First-principles data

* La<sub>2</sub>OC<sub>2</sub>N<sub>4</sub> (#15), 600 K: r²SCAN cubic forces at classical thermal displacements percent of harmonic 22, four phonon percent of heat carrying phonons scattering 14, tunnelling percent of conductivity 24
* Al<sub>4</sub>SiO<sub>8</sub> (#12), 600 K: r²SCAN cubic forces at classical thermal displacements percent of harmonic 16, four phonon percent of heat carrying phonons scattering 7, tunnelling percent of conductivity 9